First-principles data

r2SCAN molecular dynamics gives one impact of a neutral 25 eV Cl atom on fluorinated (-111) facet of m-HfO2 carrying 18.3 F per nm² (incident along the surface normal, aim point 0.1 Å from the topmost Hf, trajectory 0.54 Å from F (1.8 Å above the top) and 0.10 Å from a top Hf, T = 0 K) (remark: not checked against measurements; one trajectory, not a mean) a relaxed depth of the remaining Cl relative to the host's highest atom, positive below of -2.0 Å, a number of the slab's bonds left broken between the atoms that remain, after relaxing of 2 and a number of new bonds in the slab between the atoms that remain, after relaxing of 2.